formula  space group  case  functional  result
ordered In0.5Ga0.5O  P4mm  -  optB86b-vdW+U  density of states within about 0.2 eV of the Fermi energy 0.290 states/eV per atom; ⟨v_F⟩ 2.629 10⁵ m/s
Sn5Si7  Cm  -1% biaxial strain in the (001) plane  r2SCAN  cell parameter a 18.05 Å; unit cell dimension b 4.117 Å; c-axis length 8.415 Å; density 4.308 g cm⁻³; ⟨d_NN⟩ 2.473 Å; shortest Si–neighbor distance in the first coordination shell 2.352 Å
MgZnHf2O6  R3  under biaxial strain of +1% in the (11-20) plane  r2SCAN  theoretical bandgap energy 4.88 eV
CdNiSe2  R3m  under biaxial strain of -0.8% in the (0001) plane  PBE  net magnetic moment μ 0.23 μ_B/atom
Ga5P2As2Sb  R3m  -  PET-OMAD-S (machine-learned potential)  average volume per atom 22.7 A^3/atom
TiNiGe  Pnma  -  PBE  ΔH_f -0.68 eV/atom
Pt2Ni2SiGe3  Pm  -  PBEsol  ΔH_f -0.50 eV/atom
ZrSnS2Se2  P3m1  uniaxial strain ε = +1% along [1-100]  PBE+D3(BJ)  average strain perpendicular to the loading direction -0.231 %